Simulation summary

vapor-phase ligand metathesis of Ta(CH₃)₄Cl with Al(CH₃)₃ giving Ta(CH₃)₅ and Al(CH₃)₂Cl; ωB97X-D3(BJ); entropy change of the reaction at 298 K and 1 bar: -1.8 J/(mol K); zero-point energy correction to the reaction enthalpy: 0.9 kJ mol⁻¹